Computed values

ordered Hf0.5Ti0.5V3 [P4mm, No. 99], 1/1 superlattice
functional: PET-MAD-S 1.6 (machine-learned potential)
shear modulus (Hill average): 22.97 GPa
Young's modulus (Hill average): 64.61 GPa
highest zone-centre vibration of the computed cell: 238.6 cm⁻¹
Poisson's ratio (Hill average): 0.406
longitudinal speed of sound in a polycrystal: 4.447 km/s
transverse speed of sound in a polycrystal: 1.768 km/s

CoNb6Rh [P-4m2, No. 115], 2/2 superlattice
functional: SevenNet-0 (machine-learned potential)
shear modulus (Hill average): 48.24 GPa
Young's modulus (Hill average): 134.0 GPa
Poisson's ratio (Hill average): 0.389
longitudinal speed of sound in a polycrystal: 5.492 km/s
transverse speed of sound in a polycrystal: 2.340 km/s
elastic Debye temperature: 306.6 K

InLiPd4 [F-43m, No. 216]
functional: PET-MAD-S 1.6 (machine-learned potential)
shear modulus (Hill average): 40.06 GPa
Young's modulus (Hill average): 107.7 GPa
elastic constant C11: 145.3 GPa
elastic constant C12: 99.59 GPa
elastic constant C44: 58.35 GPa
highest zone-centre vibration of the computed cell: 319.1 cm⁻¹

Co8NiPd [Pmmm], 1 + 1 superlattice
functional: MACE-MPA-0 (machine-learned potential)
shear modulus (Hill average): 97.14 GPa
Young's modulus (Hill average): 249.3 GPa
Poisson's ratio (Hill average): 0.283
longitudinal speed of sound in a polycrystal: 5.899 km/s
transverse speed of sound in a polycrystal: 3.244 km/s
elastic Debye temperature: 477.6 K

Ga2GeTe [R-3m, No. 166]
functional: PET-OMat-S (machine-learned potential)
shear modulus (Hill average): 20.14 GPa
Young's modulus (Hill average): 53.81 GPa
elastic constant C11: 85.14 GPa
elastic constant C12: 45.75 GPa
elastic constant C13: 40.43 GPa
elastic constant C33: 71.60 GPa

Sc4Zn2SeS [C2/m], 2 + 2 superlattice
functional: PET-MAD-S 1.6 (machine-learned potential)
shear modulus (Hill average): 44.16 GPa
Young's modulus (Hill average): 111.3 GPa
Poisson's ratio (Hill average): 0.260
longitudinal speed of sound in a polycrystal: 5.478 km/s
transverse speed of sound in a polycrystal: 3.119 km/s
elastic Debye temperature: 384.9 K

CoNiSi3Ta [R3m, No. 160]
functional: SevenNet-l3i5 (machine-learned potential)
remark: doubtful: it relaxed to a cell whose proportions differ from the given one's by over 8%
shear modulus (Hill average): 41.25 GPa
Young's modulus (Hill average): 114.5 GPa
elastic constant C11: 218.1 GPa
elastic constant C12: 147.4 GPa
elastic constant C13: 137.0 GPa
elastic constant C33: 252.3 GPa

Co6TaTi [P4/nmm, No. 129], 2/2 superlattice
functional: MACE-MPA-0 (machine-learned potential)
shear modulus (Hill average): 82.11 GPa
Young's modulus (Hill average): 215.9 GPa
Poisson's ratio (Hill average): 0.315
longitudinal speed of sound in a polycrystal: 5.505 km/s
transverse speed of sound in a polycrystal: 2.862 km/s
elastic Debye temperature: 415.8 K

Co2SiY [Cmcm, No. 63]
functional: SevenNet-0 (machine-learned potential)
shear modulus (Hill average): 52.30 GPa
Young's modulus (Hill average): 140.1 GPa
Poisson's ratio (Hill average): 0.340
longitudinal speed of sound in a polycrystal: 5.869 km/s
transverse speed of sound in a polycrystal: 2.893 km/s
elastic Debye temperature: 387.0 K

MoPd2Pt2 [C2/m, No. 12]
functional: EAM (force field)
shear modulus (Hill average): 46.19 GPa
Young's modulus (Hill average): 129.3 GPa
highest zone-centre vibration of the computed cell: 201.6 cm⁻¹
Poisson's ratio (Hill average): 0.400
longitudinal speed of sound in a polycrystal: 4.251 km/s
transverse speed of sound in a polycrystal: 1.737 km/s

Co4GeSiY2 [C2/m, No. 12], 2/2 superlattice
functional: SevenNet-0 (machine-learned potential)
shear modulus (Hill average): 47.89 GPa
Young's modulus (Hill average): 128.5 GPa
Poisson's ratio (Hill average): 0.341
longitudinal speed of sound in a polycrystal: 5.440 km/s
transverse speed of sound in a polycrystal: 2.670 km/s
elastic Debye temperature: 355.1 K

GaGd3O [Pm-3m, No. 221]
functional: MACE-MPA-0 (machine-learned potential)
shear modulus (Hill average): 41.89 GPa
Young's modulus (Hill average): 108.5 GPa
elastic constant C11: 154.5 GPa
elastic constant C12: 55.23 GPa
elastic constant C44: 37.39 GPa
Poisson's ratio (Hill average): 0.295